Simulation summary

orthorhombic Ba2PdF6(100) on orthorhombic BaTiO3(100)
functional: r²SCAN+rVV10
work of separation: 1.56 J/m^2
shortest interatomic distance across the interface: 1.94 Å
interface dipole potential: -0.467 eV

cubic Sc3InN(100) on stannite Cu2CdSnTe4(001)
functional: r²SCAN+rVV10
remark: this method failed a lab check: work of separation
work of separation: 2.51 J/m^2

orthorhombic CaBr2(100) on orthorhombic BaSiO3(001), coincidence cell 2
functional: r²SCAN+rVV10
work of separation: 0.244 J/m^2
shortest interatomic distance across the interface: 2.17 Å
interface dipole potential: 1.43 eV

P4/mmm NbIr(100) on Cmcm CaTi2O4(001)
functional: r²SCAN+rVV10
work of separation: 2.51 J/m^2
shortest interatomic distance across the interface: 2.07 Å
contact potential Vc: 1.08 eV

cubic Pd13Te3(100) on cubic TaN(100)
functional: r²SCAN+rVV10
work of separation: 2.44 J/m^2
shortest interatomic distance across the interface: 2.41 Å
contact potential Vc: 1.65 eV

marcasite-type NiSb2(101) on cubic NbC(100)
functional: r²SCAN+rVV10
work of separation: 1.09 J/m^2
shortest interatomic distance across the interface: 2.42 Å
contact potential Vc: 0.982 eV

tetragonal BaSrTi2O6(100) [perovskite (110)] on tetragonal HgCdTe2(100) [zincblende (110)]
functional: r²SCAN+rVV10
work of separation: 0.568 J/m^2
shortest interatomic distance across the interface: 2.21 Å
interface dipole potential: -0.693 eV

cubic BAs(110) on Ruddlesden-Popper Ba2ZrS4(001)
functional: r²SCAN+rVV10
work of separation: 0.657 J/m^2
shortest interatomic distance across the interface: 1.98 Å
interface dipole potential: 2.33 eV